{"formula": "O vacancy with one extra Cl atom near the interface between (001)-oriented bixbyite In₂O₃ and an amorphous Al₂O₃ overlayer", "case": "0.0 Å away from interface 1, within the bixbyite In₂O₃", "xc": "DFT (r2SCAN)", "remark": "one site in one model; shallow levels aren't counted; includes a wider rearrangement of the stack", "energetically favored defect charge across the full bandgap of bixbyite In₂O₃ [e]": 1}